Compound, Space group, Method, Mean bond length at the Au site for 14-fold coordination [Å]
Ta6Ag3Au, Amm2, r²SCAN, 3.025